Compound; Space group; Case; Functional; Ionization energy [eV]
LaVO4; P4/nbm; (100) surface, 8.6 Å film; r2SCAN+rVV10; 7.26
TlFeBr3; Pnma, No. 62; (010) face, 3.8 Å slab; PBEsol+SOC; 4.80